compound	space group	system	functional	remark	result
La2Mg (100)	No. 63	3.8 Å film	r2SCAN+D4	-	surface energy 0.89 J/m²
Ca3Co4Ga2	C2/m	(001) surface, 7.7 Å film	DFT (r2SCAN)	-	mean distance to the nearest neighbour 2.526 Å; distance between the film's outermost nuclei 6.279 Å; shortest distance between two atoms 2.308 Å
Pd2Bi	P-62m	(10-10) surface, 20.0 Å film	r2SCAN+SOC	-	work function 4.38 eV
Hf3Ti2S10	C2/m	sheet, 2 layers	HSE06+D3(BJ)	-	theoretical smallest direct gap 1.337 eV
CuIr4P3Y2	No. 115	neutral P vacancy (4-fold site), 40-atom cell, from the pure elements	DFT-PBEsol	-	formation energy 3.23 eV
Ca5In4Zn (110)	No. 123	8.0 Å film	DFT (r2SCAN)	doubtful: the cells may differ in a second way, such as a distortion that only some of them made, so their differences needn't come from the stated change	density of states within about 0.2 eV of the Fermi level 0.661 states/eV per atom
AuRbS2Se (100)	No. 15	12.1 Å film	DFT (r2SCAN)	doubtful: the cells may differ in a second way, such as a distortion that only some of them made, so their differences needn't come from the stated change	ionization energy 5.03 eV
Mg5BeS3Te3	Cm	-	DFT (r2SCAN)	-	electron effective mass 0.28 electron masses
ordered Si4Sn1.5Ge1.5C	No. 5	-	optB88-vdW	-	density of states within about 0.4 eV of the Fermi level 0.115 states/eV per atom
CoCu4Al5	C2/m	(100) surface, 15.0 Å film	DFT (r2SCAN)	-	work function 4.17 eV
CaMgP2Sr	-	thin film exposing the (110) face, about 8 Å thick (on the ordered crystal's own axes), with Cd for the outermost Ca	DFT-PBEsol	-	ionization energy 3.89 eV
RbAuSe	Cmcm	(100) surface, 10.1 Å film	DFT-PBEsol	-	ionization energy 4.23 eV
N4NbZr3 (11-20)	No. 166	4.8 Å film	HISS	-	theoretical band gap 0.00 eV
β-HfMo2O8	-	-	hybrid DFT (HSE06)	-	volume 12.9 Å³ per atom
Al3CuY2 (10-10)	No. 194	14.3 Å film	SevenNet-l3i5 (machine-learned potential)	-	surface energy 0.90 J/m²
CuGeP3Si	-	thin film exposing the (010) face, about 8 Å thick (on the ordered crystal's own axes)	DFT (r2SCAN)	-	electron affinity 5.20 eV
Ti6RuSi11	P1	close pair	DFT (r2SCAN)	-	shortest distance between the two Ru atoms 2.726 Å
Ba3Hf2O7	No. 139	substitutional Ca on the Ba site (9-fold site), 1 in 6	DFT-PBEsol	-	substitution energy 0.27 eV
BrCsF6 (11-20)	No. 166	11.5 Å film	PET-MAD-S 1.6 (machine-learned potential)	-	surface energy 0.13 J/m²
AgC4N3	No. 46	substitutional Br on the Ag site, 1 in 4	r2SCAN+rVV10	-	substitution energy 1.19 eV
CaGe6Ni4 (100)	No. 121	9.4 Å film	DFT-PBEsol	-	work function 4.45 eV
CuNb2O6	No. 2	-	MACE-MPA-0 (machine-learned potential)	not the ground state	formation energy -2.23 eV per atom
ordered AgZnIn0.5Ga0.5	No. 6	-	HSE03	-	density of states within about 0.4 eV of the Fermi level 0.297 states/eV per atom; energy of mixing from AgZnGa and AgZnIn in the P3m1 structure 4.295 meV/atom
Ag3PtZn4 (110)	No. 123	10.2 Å film	optPBE-vdW	doubtful: it includes the strain energy of another functional's geometry	surface energy 1.03 J/m²
N2ScY	No. 10	substitutional P on the N site (site 2 of 4), 1 in 12	DFT (r2SCAN)	-	substitution energy 2.44 eV
Ag3NbNi6Ti5	No. 65	middle pair	DFT-PBEsol	-	density of states within about 0.4 eV of the Fermi level 0.857 states/eV per atom; interaction energy of the pair (negative for attraction) -0.040 eV
Al5La3O14Sn	No. 150	-	DFT (r2SCAN)	-	formation energy -3.36 eV per atom
B2CoFe	No. 38	under +2% of biaxial strain in the (100) plane (on the ordered crystal's own axes)	DFT-PBEsol	-	lattice constant a 2.937 Å; lattice constant b 2.887 Å; lattice constant c 7.401 Å
CrMg5O18Si6	No. 44	close pair	SevenNet-0 (machine-learned potential)	-	interaction energy of the pair (negative for attraction) 0.440 eV
PtSiTi	No. 186	substitutional Zn on the Pt site, 1 in 12	DFT (r2SCAN)	-	density of states within about 0.4 eV of the Fermi level 0.404 states/eV per atom
V2W3CN4	Amm2	O substituting for N (site 3 of 4), 1 in 20	hybrid DFT (HSE06)	doubtful: the average over energy may be far from the value at the Fermi level itself, and can even change the other way	density of states within about 0.4 eV of the Fermi level 0.327 states/eV per atom
F6FeNa3	No. 14	-	PBEsol+DMFT	-	largest lasting moment of a d shell in the paramagnet 4.804 μB; largest instantaneous moment of a d shell 4.822 μB